Computed values

When a surface Cu atom (bonded to 9 Cu, and to P of the adsorbate; 0.1 Å above the adsorbate-free surface's top heavy atom) beside intact adsorbed PMe3 on bare Cu(111) (coverage 1.14 per nm²) is calculated with r2SCAN on r2SCAN+rVV10 geometries, the ground-state q<sub>Bader</sub>(Cu) is 0.01 e and the Bader charge on Cu in the core-hole state, including the charge of the hole is 0.51 e.